compound & symmetry & system & method & result \\
\hline
Sb3 Sr1 Zn1 & P2$_{1}$/m & NSP calculation & r2SCAN & density ρ 5.54 g/cm³; energy of cohesion 2.66 eV per atom; total density of states (TDOS) at E$_{F}$ 0.401 per eV per atom \\
In1 N5 Ti1 Zr2 & Cmc2$_{1}$ & - & r2SCAN & density ρ 6.53 g/cm³; energy relative to the most stable decomposition products 123 meV per atom; energy of cohesion 5.99 eV per atom \\
Ag2MnCO2F6 & P-1 & - & r2SCAN & density ρ 3.86 g/cm³; energy relative to the most stable decomposition products 24 meV per atom; energy of cohesion 4.14 eV per atom \\
Se7 Sn1 & P1 & - & r2SCAN+rVV10 & density ρ 4.89 g/cm³; energy relative to the most stable decomposition products 23 meV per atom; energy of cohesion 2.94 eV per atom; total density of states (TDOS) at E$_{F}$ 0.03 per eV per atom \\
Au1 Ga3 O6 & P2$_{1}$/c & - & r2SCAN & density ρ 7.63 g/cm³; energy relative to the most stable decomposition products 29 meV per atom; energy of cohesion 4.47 eV per atom \\
Al2 In1 O6 Ti1 & P6$_{3}$/m & - & r2SCAN+U & density ρ 4.36 g/cm³; energy relative to the most stable decomposition products 50 meV per atom \\
Ti2TaS5 & P-1 & - & r2SCAN+rVV10 & density ρ 4.97 g/cm³; energy relative to the most stable decomposition products 49 meV per atom; energy of cohesion 5.66 eV per atom; total density of states (TDOS) at E$_{F}$ 0.46 per eV per atom \\
Fe1 Pd1 Pt2 & P4/mmm & - & r2SCAN & density ρ 15.78 g/cm³; energy relative to the most stable decomposition products -6 meV per atom; energy of cohesion 5.29 eV per atom; total density of states (TDOS) at E$_{F}$ 0.74 per eV per atom \\